Within BLYP, FeSb2 (space group I4/mcm) is found to have a magnetic moment per atom of 0.79 μ_B/atom.
Within optB86b-vdW+SOC, Ti2Cd (space group P63/mmc) is found to have a magnetic moment per atom of 0.58 μ_B/atom.
Within HSEsol, Cs2KMoBr3F3 (space group Fmm2) is found to have a magnetic moment per atom of 0.30 μ_B/atom.
Sc2TiIn3 (space group P4/mmm) was studied in DFT-r2SCAN (remark: doubtful: two programs disagree under PBEsol), where its magnetic moment per atom equals 0.37 μ_B/atom.
Within vdW-DF2, MnPd5 (space group P-62m) (remark: not the ground state) is found to have a magnetic moment per atom of 0.86 μ_B/atom.
Within rMS-RPBEl, SmCu2Ge2 (space group I4/mmm) (remark: not the ground state) is found to have a magnetic moment per atom of 1.13 μ_B/atom.
Within DFT-PBEsol, MnTiNbAu (space group P4mm) is found to have a magnetic moment per atom of 0.56 μ_B/atom.
Within r2SCAN+rVV10, CrRh4 (space group I4/m) is found to have a magnetic moment per atom of 0.34 μ_B/atom.
VRuPdAu (space group Pmmm) was studied in DFT (LDA), where its magnetic moment per atom equals 0.09 μ_B/atom.
Within DFT (LDA), RuAlCl6 (space group R-3m) (uniaxial strain ε = +1% along [0001]) (remark: not the ground state) is found to have a magnetic moment per atom of 0.00 μ_B/atom.
Within DFT-r2SCAN, V2Co3 (space group I4/mmm) (at 4 GPa) is found to have a magnetic moment per atom of 0.42 μ_B/atom.
MgNi2Zn3 (space group P6/mmm) (in the unit cell of MgPd2Zn3) was studied in rev-vdW-DF2, where its magnetic moment per atom equals 0.00 μ_B/atom.
Within DFT-r2SCAN, FeIr3 (space group P4/mmm) (+2.25% biaxial strain in the (001) plane, other dimensions held) is found to have a magnetic moment per atom of 0.00 μ_B/atom.
WFeIrRh (space group I-4m2) was studied in DFT-r2SCAN, where its magnetic moment per atom equals 0.70 μ_B/atom.
Within DFT-r2SCAN, DyPtSi3 (space group I4mm) is found to have a magnetic moment per atom of 0.93 μ_B/atom.
Within optB88-vdW+U+SOC, antiperovskite Gd3AlC ((001) in-plane biaxial strain of -2.4%) is found to have a magnetic moment per atom of 4.23 μ_B/atom.